Simulation summary

Q: What does HSE give for a neutral argon interstitial in Ga₂Ba₃Si₂ (space group Immm) (35-atom cell, from the pure elements) (remark: doubtful: it includes the strain energy of another functional's geometry)?
A: The formation energy is 2.37 eV.

Task: estimate the r²SCAN+SOC result for a neutral Nb-on-Ta antisite in TaNb2Mo3 (space group Pmma) (24-atom cell, from the pure elements) (remark: doubtful: it includes the strain energy of another functional's geometry).
Answer: formation energy 0.05 eV

Task: estimate the vdW-DF2 result for a neutral cadmium vacancy in CdMgSTe (space group Pmm2) (32-atom cell, from the pure elements).
Answer: formation energy 2.31 eV

Q: What does r²SCAN give for a neutral native zirconium interstitial in Zn₃Zr₂ (space group P4/mbm) (30-atom cell, Zr-rich)?
A: The formation energy is 1.36 eV.

Q: What does HSE give for a neutral oxygen interstitial in YCa₈ (space group I4/mmm) (27-atom cell, Ca-rich) (remark: doubtful: it includes the strain energy of another functional's geometry)?
A: The formation energy is -5.39 eV.

Task: estimate the mBEEF result for a neutral Sc-on-Sb antisite (site 2 of 5) in ScSb5Se3Te6 (space group P1) (30-atom cell, from the pure elements) (remark: doubtful: it includes the strain energy of another functional's geometry).
Answer: formation energy -3.49 eV

Task: estimate the optPBE-vdW result for a neutral copper interstitial in In₈P₃As₄Sb (space group R3m) (48-atom cell, from the pure elements) (remark: doubtful: it includes the strain energy of another functional's geometry).
Answer: formation energy 1.63 eV

Task: estimate the MACE-MPA-0 (machine-learned potential) result for a neutral germanium-on-silicon antisite (site 2 of 3) in ordered Sn₀.₃₇₅Ge₀.₄₃₇₅Si₀.₁₈₇₅ (space group Pm) (32-atom cell, from the pure elements).
Answer: formation energy -0.16 eV

Task: estimate the GGA-PBEsol result for a neutral carbon vacancy (site 2 of 3) in Ti₃Nb₂C₅ (space group R-3m) (40-atom cell, from the pure elements).
Answer: formation energy 0.67 eV

Task: estimate the vdW-DF2 result for a neutral aluminum vacancy (14-fold site) in Al₃Ni₂V (space group P4/mmm) (24-atom cell, from the pure elements).
Answer: formation energy 1.91 eV

Q: What does r²SCAN give for a neutral silicon-on-tellurium antisite in Ag₂BaSiSe₂Te₂ (space group C2) (32-atom cell, from the pure elements)?
A: The formation energy is 2.42 eV.

Q: What does r²SCAN give for a neutral silver vacancy in Al₇AgLa₂ (space group P4mm) (40-atom cell, from the pure elements)?
A: The formation energy is 1.24 eV.